Crystal, Space group, Method, Volume per atom [Å3/atom]
NbPbO₃, No. 221, DFT (LDA), 13.0